Calculated properties

Crystal  System  Functional  Remark  Result
the reaction Ir(Cp)* → Ir(cyclo[CCHCHCHCH])* + H* on Al/Ir-terminated IrAl(110)  -  r2SCAN+rVV10//rev-vdW-DF2  the same calculation in rev-vdW-DF2 missed its lab check  activation energy from the adsorbed reactant 1.07 eV
dissociation of adsorbed MoO((CH3)3CN) into adsorbed MoO and adsorbed (CH3)3CN on Mo(111)  -  r2SCAN+rVV10//rev-vdW-DF2  the same calculation in rev-vdW-DF2 missed its lab check  activation energy from the adsorbed reactant 1.31 eV
the reaction N(CH3)2* → CH3NCH2* + H* on Si-terminated C54-TiSi2(111)  -  optB88-vdW//rev-vdW-DF2  the same calculation in rev-vdW-DF2 missed its lab check  activation energy from the adsorbed reactant 1.29 eV
the reaction Ir(EtCp)(cod)* → Ir(cyclo[CCH2CH2CHCHCH2CH2CH])(EtCp)* + H* on Ir(111) precovered with 5.0 O per nm²  1.61 nm² cell, cod: 1,5-cyclooctadiene  optB88-vdW//rev-vdW-DF2  the same calculation in rev-vdW-DF2 missed its lab check on clean surfaces' barriers; the barrier may be too high, as the path starts above the reactants' lowest state  activation energy from the adsorbed reactant 1.01 eV; coverage-induced shift of the transition-state energy from its clean-surface value, both relative to the gas phase 0.22 eV
the reaction Co(cyclo[CCHCHCHCH])(Cp)* → Co(Cp)* + cyclo[CCHCHCHCH]* on Co(0001)  -  r2SCAN+rVV10//rev-vdW-DF2  the same calculation in rev-vdW-DF2 missed its lab check; its magnetic state may differ from rev-vdW-DF2's; the saddle has no imaginary mode on a rigid slab; the top lies below the separated reactants or products  activation energy from the adsorbed reactant 0.72 eV
reaction MoH2Cp2* → MoH2(cyclo[CCHCHCHCH])(Cp)* + H* on Si-terminated Mo3Si(110)  -  rev-vdW-DF2  this method missed its lab check  activation energy from the adsorbed reactant 0.20 eV; Ea,app (from the gas-phase reactant) -1.23 eV
SiF2CH3* → SiFCH3* + F* on the Si-terminated NbSi2(10-12) surface  -  r2SCAN+rVV10//rev-vdW-DF2  the same calculation in rev-vdW-DF2 missed its lab check  activation energy from the adsorbed reactant 0.54 eV
the reaction cyclo[CCHCHCHCH]* → CHCHCHCHC* on Si-terminated TiSi(210) (axes b < c < a)  -  r2SCAN+rVV10//rev-vdW-DF2  the same calculation in rev-vdW-DF2 missed its lab check; a much lower path may exist  activation energy from the adsorbed reactant 1.78 eV